DFT results

Al1 Nb1 O6 Pb2 (No. 225) was studied in DFT (PBEsol), where its mean clamped-ion dielectric constant equals 6.861, its long-wavelength refractive index n_∞ averaged over polarisation directions equals 2.619 and its extraordinary minus ordinary refractive index equals 0.000. Ru4 Sc1 V3 (No. 123) was studied in DFT (PBEsol), where its enthalpy of formation equals -0.32 eV per atom.